DFT results

Sr4InGa5Si2 (Imm2) / HSE06 / formation enthalpy -0.46 eV per atom
L12 Fe3Ga / HSE06 / formation enthalpy -0.11 eV per atom
Cu3Ni2 (C2/m, #12) / PBEsol / formation enthalpy 0.07 eV per atom
LaLuS2F2 (C2/m, #12) / PBEsol / formation enthalpy -2.97 eV per atom
BaZnGa2Mg (I-4m2, #119) / SevenNet-0 (machine-learned potential) / formation enthalpy -0.35 eV per atom
Ge4CuSSe4 (R3m, #160) / PBEsol / formation enthalpy -0.21 eV per atom
NbSiC2 (R3m, #160) / HSE06 (remark: doubtful: it includes the strain energy of another functional's geometry) / formation enthalpy 0.10 eV per atom
TiTaNb2 (Fm-3m, #225) / PET-OMAD-S (machine-learned potential) / formation enthalpy 0.02 eV per atom